DFT results

SrAu<sub>2</sub>GeS<sub>4</sub> (P-42<sub>1</sub>c)
functional: r2SCAN+rVV10
magnetic moment: 0.00 μB/atom

NaLaRhH<sub>6</sub> (Pmmm)
functional: GGA-PBEsol
magnetic moment: 0.00 μB/atom

demicheleite-(Cl) (BiSCl) (Pnma)
functional: rev-vdW-DF2
magnetic moment: 0.00 μB/atom

RbTi2F9 (C2/c)
functional: r²SCAN
magnetic moment: 0.00 μB/atom